Calculated properties

At the DFT-r2SCAN level, the (211) facet of half-Heusler LiZnN shows a surface energy per unit area of 1.41 J m⁻².
According to DFT-r2SCAN, the (10-11) facet of Ti2GaN MAX phase has a surface energy per unit area of 2.01 J m⁻².
According to r2SCAN+rVV10, the (111) facet of full-Heusler Ru2VGe has a surface energy per unit area of 2.61 J m⁻².
According to r2SCAN+rVV10, the (201) facet of monoclinic Ga2S3 in Cc has a surface energy per unit area of 0.57 J m⁻².
At the DFT-r2SCAN level, the (11-29) facet of Cs2 K7 in R-3m shows a surface energy per unit area of 0.10 J m⁻².
According to DFT-r2SCAN, the (100) facet of B3 Ca4 Li1 N6 in Im-3m has a surface energy per unit area of 1.33 J m⁻².
At the DFT-r2SCAN level, the (11-22) facet of Mo1 P1 in P-6m2 shows a surface energy per unit area of 2.23 J m⁻².
According to DFT-r2SCAN, the (100) surface of V3Mn4Al in Im-3m has a surface energy per unit area of 2.08 J m⁻².
At the DFT-r2SCAN level, the (001) surface of ScPd3Sn in Cmcm shows a surface energy per unit area of 1.19 J m⁻².
At the DFT-r2SCAN level, the (112) facet of Ba1 Ge1 Na2 O4 in I-42m shows a surface energy per unit area of 0.93 J m⁻².
According to DFT-r2SCAN, the (10-10) surface of Mo2Ga2C in P63/mmc has a surface energy per unit area of 1.59 J m⁻².
At the DFT-r2SCAN level, the (221) facet of Cr1 V1 in Pm-3m shows a surface energy per unit area of 2.83 J m⁻².
At the RPBE level, the (110) facet of Ba1 Cu3 Ni2 in Cmcm (spin-restricted) shows a surface energy per unit area of 0.63 J m⁻².
According to DFT-r2SCAN, the (111) surface of KSrVO4 in P212121 has a surface energy per unit area of 0.64 J m⁻².
At the DFT-r2SCAN level, the (001) surface of RbCuO in I4/mmm shows a surface energy per unit area of 0.31 J m⁻².
According to r2SCAN+rVV10, the (11-2) facet of Br2 Nb1 S2 in C2/m has a surface energy per unit area of 0.26 J m⁻².
According to DFT-r2SCAN, the (001) facet of cuspidine-type Gd4Ga2O9 has a surface energy per unit area of 1.12 J m⁻².
According to r2SCAN+rVV10, the (31-1) facet of Cd2 P1 Sb3 Sn2 in C2 has a surface energy per unit area of 0.55 J m⁻².
At the r2SCAN+rVV10 level, the (10-10) facet of Hg3 In2 S3 Se3 in R3 shows a surface energy per unit area of 0.36 J m⁻².
At the DFT-r2SCAN level, the (123) surface of Cu8AlSi2 in Immm shows a surface energy per unit area of 1.26 J m⁻².
At the DFT-r2SCAN level, the (101) facet of Al8 Be1 In8 O32 Zn7 in Fmm2 shows a surface energy per unit area of 1.15 J m⁻².
According to DFT-r2SCAN, the (10-10) facet of Co3 Fe2 Si1 in P-3m1 has a surface energy per unit area of 2.70 J m⁻².
At the DFT-r2SCAN level, the (201) surface of Ni4B3 in Pnma (no spin) shows a surface energy per unit area of 2.47 J m⁻².
According to DFT-r2SCAN, the (112) surface of Sc3CoC4 in Immm has a surface energy per unit area of 1.66 J m⁻².